According to r2SCAN+rVV10, the reaction N-H* + Si2Cl6 → N-SiCl3* + SiHCl3 on a-Si3N4 with an areal density of 4.3 per nm² for NH2 and 4.3 per nm² for NH (slab cell with a surface area of 1.16 nm²) (remark: this method missed its lab check on barriers; a higher saddle may lie on the way; includes a surface proton's move; its edge-sharing tetrahedra may be unusually reactive; one patch of a glass that a learned potential made; the slab has a lower form) has a reaction barrier from the adsorbed state of 0.90 eV. According to r2SCAN+rVV10, the reaction SiH3Cl → SiH3* + Cl* on amorphous Al2O3 with 7.2 OH per nm² (1.11 nm² cell) (remark: this method missed its lab check on barriers; a lower path may exist; includes a surface proton's move; one patch of a glass that a learned potential made; the slab has a lower form) has a reaction barrier from the adsorbed state of 1.24 eV. According to ωB97M-V//r2SCAN+rVV10 with a CCSD(T) cluster correction, the reaction O-Si(nPr)Cl2* + H2O → O-Si(nPr)Cl(OH)* + HCl (co-reactant's ligand exchange; following O-H* + Si(nPr)Cl3 → O-Si(nPr)Cl2* + HCl; the grafted Si is bonded to one O of the surface) on amorphous SiO2 with 4.1 OH per nm² (1.45 nm² cell) (remark: r2SCAN+rVV10 missed its lab check on barriers; a lower path may exist; one patch of a glass that a learned potential made) has an energy barrier measured from the adsorbed state of 0.91 eV, an E_TS relative to separated reactants of 0.40 eV and a reverse activation barrier measured from the adsorbed final state of 0.77 eV. According to RPBE//r2SCAN+rVV10, the reaction H* + H* → H2(g) (recombinative desorption) at neighbouring atoms of two dimers in one row (Si-H and Si-H) on otherwise clean Si(001)-2×1, with one Sb atom as the first atom's partner in its dimer (2.36 nm² cell) (remark: r2SCAN+rVV10 missed its lab check on barriers; a bare dimer is flat rather than buckled in some state) has an activation energy barrier (E_a) of 2.07 eV and a reverse activation barrier measured from the adsorbed final state of 0.10 eV. At the HSE06-D3(BJ)//r2SCAN+rVV10 level, the etch step (*Si)3SiF + Cl(g) → (*Si)2SiClF + *Si• (Cl• breaking the Si-Si back bond) on mono-F-terminated Si(111), one F per top-layer Si (A = 1.15 nm² per surface cell) (remark: this method missed its lab check on barriers; a barrierless path may exist; its electronic state is in doubt; semilocal DFT tends to lower or remove radicals' barriers; the saddle may be that of another motion) shows a forward barrier measured from an intermediate of 0.30 eV, a reverse reaction barrier with an intermediate as the initial state of 0.52 eV and an effective activation energy E_a,eff (largest uphill climb from any state to a later one) of 0.38 eV. According to ωB97M-V//r2SCAN+rVV10, the reaction Ge-H* + HfCl4 → Ge-HfCl3* + HCl (ligand exchange on a hydrogen-ended surface) on germanium (100)-(2×1) surface, dimer dangling bonds each saturated by one H (lateral cell area of 1.28 nm²) (remark: not checked against measurements) has an energy barrier measured from the adsorbed state of 1.71 eV, an E_TS relative to separated reactants of 1.04 eV, a reverse activation barrier measured from the adsorbed final state of 0.32 eV and an overall barrier height, largest energy difference between any state and a later, higher one, counting desorption of 1.79 eV. At the ωB97M-V//r2SCAN+rVV10 with a CCSD(T) cluster correction level, the reaction PH3(g) + H* → PH2* + H2(g) (exchange with a surface group; the two bonds swap partners) at a surface Si atom on H-covered Si0.5Ge0.5(001)-2×1, coherently strained to Si (−2.0% in-plane strain) (lateral cell area of 2.36 nm²) (remark: not checked against measurements; one random arrangement of the alloy) shows an energy barrier measured from the adsorbed state of 2.55 eV, an E_TS relative to separated reactants of 2.27 eV, a reverse activation barrier measured from the adsorbed final state of 2.56 eV and an overall barrier height, largest energy difference between any state and a later, higher one, counting desorption of 2.55 eV. According to optB88-vdW//r2SCAN+rVV10, the reaction MoOF5* + H2 → MoHOF4* + HF on amorphous HfO2 with 6.7 OH per nm², carrying the product of MoF6 → MoF5* + F* (with one of the surface's O pulled off it and onto the Mo in the product's settled form) (1.19 nm² cell) (remark: not checked against measurements; a higher saddle may lie on the way; an unconfirmed saddle; one patch of a glass that a learned potential made; the precursor's own reaction is doubtful) has a reaction barrier from the adsorbed state of 1.34 eV and an E_TS relative to the separated reactants of 1.26 eV. According to optB88-vdW//r2SCAN+rVV10, the reaction Mo(C6H6)2 → C12H11Mo* + H* (by C-H scission, on the surface's metal atoms) on pristine (100) surface of TiN (slab cell with a surface area of 1.16 nm²) (remark: r2SCAN+rVV10 missed its lab check on barriers) has a reaction barrier from the adsorbed state of 1.19 eV. At the r2SCAN+rVV10 level, the reaction Hf(NO3)4 → Hf(NO3)3* + NO3* on amorphous TiO2 with 4.1 OH per nm² (1.46 nm² cell) (remark: this method missed its lab check on barriers; a lower path may exist; one patch of a glass that a learned potential made) shows a reaction barrier from the adsorbed state of 0.74 eV and an E_TS relative to the separated reactants of -1.08 eV. According to HSE06-D3(BJ)//r2SCAN+rVV10, the reaction C-H* + SiMe3(NMe2) → C-SiMe3* + HNMe2 (ligand exchange on a hydrogen-ended surface) on diamond(111), with one H on each top C atom (lateral cell area of 0.88 nm²) (remark: not checked against measurements; a structure isn't fully relaxed) has an energy barrier measured from the adsorbed state of 4.22 eV, an E_TS relative to separated reactants of 3.69 eV, a reverse activation barrier measured from the adsorbed final state of 2.74 eV and an overall barrier height, largest energy difference between any state and a later, higher one, counting desorption of 4.22 eV. According to rev-vdW-DF2//r2SCAN+rVV10, the reaction SiMe3(OMe) → C4H11OSi* + H* (by C-H scission; SiMe3(OMe) = methoxytrimethylsilane) on bare tungsten(110) (slab cell with a surface area of 1.13 nm²) (remark: r2SCAN+rVV10 missed its lab check on barriers) has a reaction barrier from the adsorbed state of 0.35 eV and an E_TS relative to the separated reactants of -0.48 eV.